thermal atomic layer deposition of Ir on Ir(111) using IrCl(CO)3, O3 and H2, pulsed in that order, doses: 10 Pa for 2 s then 100 Pa for 10 s then 100 Pa for 10 s, with 5 s purges by a mean-field microkinetic model on RPBE//rev-vdW-DF2 (worse than guessing on published processes) (remark: this model missed its lab check; the model has no sink for the precursor's carbon, so any that stays limits growth; no growth of Ir; that may be false, as this functional puts deposition too far uphill) -> net growth per cycle (GPC) of Ir at 100 °C -0.0055 atoms/nm²